| crystal | space group | case | theory | result |
|---|---|---|---|---|
| monoclinic zinc tantalate | C2, monoclinic | - | hybrid DFT (HSE06) | hole mass (harmonic mean over directions) 1.858 m_e; shear modulus (Hill average) 58.19 GPa; Young's modulus (Hill average) 148.9 GPa; highest zone-centre vibration of the computed cell 908.7 cm⁻¹; Poisson's ratio (Hill average) 0.280; longitudinal speed of sound in a polycrystal 4.968 km/s |
| cubic ZnCo4Sc | F-43m, cubic | +4.5% axial strain in the [111] direction | PBEsol+DMFT | largest lasting moment of a d shell in the paramagnet 0.606 μB; largest instantaneous moment of a d shell 1.523 μB; mass enhancement of the quasiparticles 2.023 |